Simulation summary

With r²SCAN ΔSCF, we obtain for an In atom (neighbours O at 2.06, 2.13, 2.20, 2.26, 2.30 and 2.32 Å; nearest metal Ga at 3.06 Å) in underdense amorphous InGaZnO$_4$ of density 5.24 g/cm³ (no defects, quench #3) (remark: not checked against measurements; a learned potential made the glass) an In 3d core-level shift (CLS) from the mean In binding energy in the pristine film of -0.52 eV.